Computed values

Calculations on CsGaP2 (P21) (temperature: 900, carriers: holes, doping: 19) with r2SCAN yield a longitudinal modulus, as AMSET was given it of 63 GPa.
Calculations on ordered W₀.₇₅Mo₀.₂₅Te₀.₅Se₁.₅ (R3m) (temperature: 600, bands: hse06, carriers: electrons, doping: 19) with strained cells' stresses (r²SCAN+rVV10) yield a longitudinal modulus, as AMSET was given it of 88 GPa.
Calculations on Ba3CeSe7 (Imm2) with strained cells' stresses (r²SCAN+rVV10) yield a longitudinal modulus, as AMSET was given it of 69 GPa.
Calculations on Au₄SiSe₄ (I-42m) (temperature: 900, bands: hse06, carriers: holes, doping: 19) with strained cells' stresses (r²SCAN+rVV10) yield a longitudinal modulus, as AMSET was given it of 58 GPa.
Calculations on Ag₂CdSnSe₄ (Pc) with strained cells' stresses (r²SCAN) yield a longitudinal modulus, as AMSET was given it of 65 GPa.
With strained cells' stresses (r²SCAN), we obtain for Ba₄BiNSe (I4mm) (temperature: 600, bands: hse06, carriers: holes, doping: 19) a longitudinal modulus, as AMSET was given it of 53 GPa.
Calculations on Tl₄CaTe₃ (I4/mcm) (temperature: 300, bands: hse06, carriers: holes, doping: 19) with strained cells' stresses (r²SCAN+rVV10) yield a longitudinal modulus, as AMSET was given it of 55 GPa.
Calculations on MgPo (R-3m) (temperature: 900, bands: hse06, carriers: electrons, doping: 19) with strained cells' stresses (r²SCAN+rVV10) yield a longitudinal modulus, as AMSET was given it of 75 GPa.
Calculations on Au6Sn7Si3P12 (C2) with strained cells' stresses (r²SCAN+rVV10) yield a longitudinal modulus, as AMSET was given it of 130 GPa.
Calculations on ordered In₀.₀₅Ga₀.₉Al₀.₀₅N (Pmm2) (temperature: 300, bands: hse06, carriers: holes, doping: 19) with strained cells' stresses (r²SCAN) yield a longitudinal modulus, as AMSET was given it of 339 GPa.
Calculations on ordered ZnTe₀.₈S₀.₂ (Imm2) with strained cells' stresses (r²SCAN+rVV10) yield a longitudinal modulus, as AMSET was given it of 92 GPa.
With strained cells' stresses (r²SCAN+rVV10), we obtain for AgCdInS₃ (Cm) a longitudinal modulus, as AMSET was given it of 80 GPa.